First-principles data

According to r2SCAN, LaMg11Ag (C2/m) has an elastic constant (C46) of 0.2 GPa.